DFT results

Calculations on the beryllium–fluorine complex (Be_Si–F_C) in 4H-silicon carbide (4H crystal, complex on hexagonal (h) silicon and cubic (k) carbon sites, Q = 0, electron spin 1/2, roughly C1 geometry) with PBEsol on HSE06 geometries (remark: this charge is never the stable one) yield a sum of Be atomic spin populations of 0.03 electrons, a sum of C atomic spin populations of 0.23 electrons, a sum of F atomic spin populations of 0.10 electrons and a sum of Si atomic spin populations of 0.64 electrons. Calculations on the beryllium–vacancy complex (Be_Ga–V_N) in alpha-gallium(III) nitride (q = +1, S = 1/2, approximately C_3v symmetry) with DD-PBE0 on HSE06 geometries (remark: this charge is never the stable one) yield a sum of Be atomic spin populations of 0.03 electrons, a sum of Ga atomic spin populations of 0.63 electrons and a sum of N atomic spin populations of 0.34 electrons. Calculations on Be on Ga's site in beta-Ga2O3 in C2/m (charge 0, spin 1/2, on the Ga site with 4 O at a mean 1.84 Å, about Cs symmetry) with DD-PBE0 on HSE06 geometries yield a sum of Be atomic spin populations of -0.01 electrons, a sum of Ga atomic spin populations of -0.02 electrons and a sum of O atomic spin populations of 1.02 electrons.